Simulation summary

Calculations on W$_{26}$C$_{27}$H in Amm2, orthorhombic (nonmagnetic calculation) with r2SCAN yield a theoretical E$_g$ of 0.00 eV.